r2SCAN+rVV10 run on BCl3 adsorbed on chlorinated monoclinic HfO2(-111), with 2.3 terminal Cl and 6.9 bridging Cl per nm², coverage 0.76 per nm², intact finished: d_min(B_ads···Cl_surf), nonbonded = 3.31 Å, maximum change in B–Cl bond length upon adsorption = 0.007 Å